Formula	System	Functional	Remark	ΔE‡ (forward) [eV]	Energy change of the reaction (products minus reactants) [eV]
O vacancy near the SiO2/Si0.5Ge0.5(001) interface, Si0.5Ge0.5 coherently strained to Si	0.9 Å into the Si0.5Ge0.5 from interface 1, total charge 0, reaction: Si-Si + H2 → Si-H + H-Si	RPBE	one path at one site in one model; the reactants have a lower arrangement; not checked against measurements	1.45	-0.32